Computed values

1. Ti3Au4Al in I4/mmm, (100) surface, 11.0 Å film: DFT (PBEsol) γ_surf 1.56 J/m2
2. Ag2HgGeSeTe3 in Cm, (010) surface, 13.3 Å film: hybrid DFT (HSE06) (remark: doubtful: it includes the strain energy of another functional's geometry) γ_surf 0.28 J/m2
3. Zr2Sn in P4/nmm, (100) surface, 6.1 Å film: DFT (PBEsol) γ_surf 1.90 J/m2
4. Ta₂CN in P-6m2, #187, (11-20) face, 7.4 Å thick film: optB88-vdW (remark: doubtful: it includes the strain energy of another functional's geometry) γ_surf 3.08 J/m2